PbF2 (Fm-3m), +3% biaxial strain in the (111) plane, other dimensions held
functional: LAK
energy relative to the unstrained cell: 13.69 meV/atom
mean in-plane stress, positive in tension: 4.379 GPa

MnFe3 (P2/m), +3.38% shear strain between [001] and [010]
functional: MEAM (force field)
energy relative to the unstrained cell: 4.215 meV/atom
shear stress: 3.366 GPa

ordered Sn<sub>0.125</sub>Si<sub>0.875</sub>C (P3m1), +1.2% biaxial strain in the (0001) plane
functional: PET-MAD-S 1.6 (machine-learned potential)
energy relative to the unstrained cell: 5.030 meV/atom
mean in-plane stress, positive in tension: 5.961 GPa

ordered IrAuGa<sub>1.5</sub>Al<sub>1.5</sub> (Pm), +0.8% uniaxial strain along [001]
functional: PET-MAD-S 1.6 (machine-learned potential)
energy relative to the unstrained cell: 0.541 meV/atom
uniaxial stress, positive in tension: 1.317 GPa

GeSi2O6 (C222), +1.6% uniaxial strain along [001]
functional: PBE+D3(BJ)
energy relative to the unstrained cell: 0.874 meV/atom
uniaxial stress, positive in tension: 1.266 GPa

HfO<sub>8</sub>Si<sub>2</sub>Sn (I-4m2), +2% biaxial strain in the (110) plane, other dimensions held
functional: PBEsol
energy relative to the unstrained cell: 13.13 meV/atom
mean in-plane stress, positive in tension: 9.405 GPa

InSc2BN4 (Cm), +0.75% biaxial strain in the (010) plane
functional: PBEsol
energy relative to the unstrained cell: 0.968 meV/atom
mean in-plane stress, positive in tension: 1.722 GPa

MgZnSe2 (R3m), -1.5% uniaxial strain along [0001]
functional: PBEsol
energy relative to the unstrained cell: 1.341 meV/atom
uniaxial stress, positive in tension: -1.141 GPa

N<sub>3</sub>NbTi<sub>2</sub> (Pmmm), +2.25% shear strain between [001] and [010]
functional: PET-OMat-S (machine-learned potential)
energy relative to the unstrained cell: 1.587 meV/atom
shear stress: 2.296 GPa

ordered Hf<sub>0.25</sub>Ti<sub>0.75</sub>Si<sub>2</sub> (C222), -3.6% biaxial strain in the (001) plane, other dimensions held
functional: PBE
remark: doubtful
energy relative to the unstrained cell: 57.09 meV/atom

CSi<sub>6</sub> (R3m), -2.25% uniaxial strain along [11-20]
functional: PET-OMat-S (machine-learned potential)
energy relative to the unstrained cell: 4.136 meV/atom
uniaxial stress, positive in tension: -3.318 GPa

CoCu<sub>3</sub> (Cmmm), +1% uniaxial strain along [100]
functional: MEAM (force field)
energy relative to the unstrained cell: 0.561 meV/atom
uniaxial stress, positive in tension: 1.498 GPa

Mo<sub>3</sub>S<sub>4</sub>Se<sub>2</sub>, two-dimensional structure, +1% biaxial strain in its plane
functional: SevenNet-0 (machine-learned potential)
energy relative to the unstrained cell: 2.788 meV/atom
mean in-plane stress, positive in tension: 1.446 N/m

ordered InP<sub>0.25</sub>As<sub>0.25</sub>Sb<sub>0.5</sub> (Cm), +2% biaxial strain in the (001) plane
functional: MACE-MPA-0 (machine-learned potential)
energy relative to the unstrained cell: 4.815 meV/atom
mean in-plane stress, positive in tension: 1.197 GPa

Ba2HgZnO4 (P4/mmm), -1% biaxial strain in the (001) plane
functional: MACE-MPA-0 (machine-learned potential)
energy relative to the unstrained cell: 1.664 meV/atom
mean in-plane stress, positive in tension: -1.402 GPa

CsGaS2-mC16 (C2/c), -2.4% biaxial strain in the (001) plane
functional: RPBE
energy relative to the unstrained cell: 2.467 meV/atom
mean in-plane stress, positive in tension: -0.481 GPa

rhombohedral antimony (R-3m), +2% biaxial strain in the (0001) plane
functional: MACE-MPA-0 (machine-learned potential)
energy relative to the unstrained cell: 4.932 meV/atom
mean in-plane stress, positive in tension: 1.220 GPa

ordered Hg<sub>0.8</sub>Mg<sub>0.2</sub>Se<sub>0.2</sub>Te<sub>0.8</sub> (I-4), -1.5% uniaxial strain along [110]
functional: LDA
energy relative to the unstrained cell: 0.637 meV/atom
uniaxial stress, positive in tension: -0.424 GPa

Cd<sub>2</sub>CuGaS<sub>4</sub> (I-42m), -1.2% biaxial strain in the (100) plane
functional: PBE
energy relative to the unstrained cell: 1.391 meV/atom
mean in-plane stress, positive in tension: -0.834 GPa

ordered Zr<sub>0.5</sub>Ti<sub>0.5</sub>N (P4/mmm), +3% uniaxial strain along [001], other dimensions held
functional: PET-MAD-S 1.6 (machine-learned potential)
energy relative to the unstrained cell: 14.16 meV/atom
uniaxial stress, positive in tension: 13.27 GPa

3R-MoSe2 (R3m), -0.5% biaxial strain in the (0001) plane
functional: GFN1-xTB (tight binding)
remark: doubtful: it relaxed to a cell whose proportions differ from the given one's by over 8%
energy relative to the unstrained cell: 0.473 meV/atom
mean in-plane stress, positive in tension: -0.773 GPa

cubic STO (Pm-3m), +0.5% uniaxial strain along [111]
functional: PBEsol
energy relative to the unstrained cell: 0.201 meV/atom
uniaxial stress, positive in tension: 1.384 GPa

zinc telluride, -0.75% biaxial strain in the (001) plane
functional: bond-order (force field)
energy relative to the unstrained cell: 0.664 meV/atom
mean in-plane stress, positive in tension: -0.523 GPa

Co<sub>9</sub>Fe (Amm2), -2% uniaxial strain along [010]
functional: PET-OMat-S (machine-learned potential)
energy relative to the unstrained cell: 3.499 meV/atom
uniaxial stress, positive in tension: -5.347 GPa